Calculations on CsCo2P2 (I4/mmm) (+1.6% uniaxial strain along [001]) with DFT-HSE06 yield a frequency of the lowest Γ-point optical mode (negative values denote imaginary frequencies) of 68.55 cm⁻¹. Calculations on Ba₃Fe₂PbSe₉ (P3̄m1, no. 164) with DFT-PBEsol yield a density of electronic states g(E) within roughly 0.4 eV on either side of the Fermi level of 0.782 states/eV per atom, a spin polarization P close to the Fermi level of -40.32 %, a VRH shear modulus G of 5.46 GPa, a modulus of elasticity (Hill average) of 15.67 GPa, a c11 of 56.51 GPa and a c12 of 48.59 GPa. With Stillinger-Weber (force field), we obtain for Hg₂Cd₃S₄Se (R3m, no. 160) (biaxially strained by +3% in the (0001) plane, cell otherwise fixed) a frequency of the lowest Γ-point optical mode (negative values denote imaginary frequencies) of 38.17 cm⁻¹. Calculations on CsLiH2 (R3m) with PBEsol+D4 yield a volume per atom of 18 Å³ per atom. With PBEsol+DMFT, we obtain for Cr₃Co₄Zn (R3̄m, no. 166) a largest lasting magnetic moment of any d shell in the paramagnetic regime of 1.921 Bohr magnetons, a max. instantaneous d moment of 2.723 Bohr magnetons and a quasiparticle mass enhancement factor m*/mb of 3.163. With PET-OMat-S (machine-learned potential), we obtain for Li₄NCl (R3̄m, no. 166) ((0001)-plane biaxial strain: +0.5%) an E_strained − E_unstrained of 0.217 meV/atom and an average in-plane stress (tensile positive) of 0.538 GPa. With DFT-r2SCAN, we obtain for Ti₃C (Cmcm, no. 63) a calculated bandgap of 0.0 eV. With DFT-HSE06, we obtain for CsRbAu₂I₂F₄ (Cm, no. 8) a calculated minimum direct band gap of 1.762 eV. Calculations on YNbGe (P4/nmm, no. 129) with LAK yield a density of electronic states g(E) within roughly 0.2 eV on either side of the Fermi level of 0.983 states/eV per atom. Calculations on Y₂Ni₂Te (P6̄m2, no. 187) with DFT-r2SCAN yield a bulk resistivity at room temperature of 88 μΩ·cm. Calculations on ScZrGe2As2 (P4mm) with HSE12s yield a volume per atom of 19 Å³ per atom. Calculations on CdY₂Ag (P4/mmm, no. 123) ((001)-plane biaxial strain: -1.2%) with HISS yield a volume per atom of 25 Å³ per atom. With LAK, we obtain for Ta₂Nb₃VN₆ (P6̄m2, no. 187) a formation energy from the elements of -1.1 eV per atom. Calculations on Sc2ZrGaC (P4/mmm) with MACE-MPA-0 (machine-learned potential) yield an incompressibility of 109 GPa. With DFT-r2SCAN, we obtain for Zr2Ta2SiGe (Imma) (+1% biaxial strain in the (001) plane) a longest Zr bond length in the first coordination shell of 2.849 Å and an out-of-plane strain ε⊥ for the (001) orientation of -0.476 %. Calculations on MgCd3SeTe3 (Pm) (on the lattice of MgCd3STe3) with DFT-r2SCAN yield a calculated minimum direct band gap of 1.199 eV.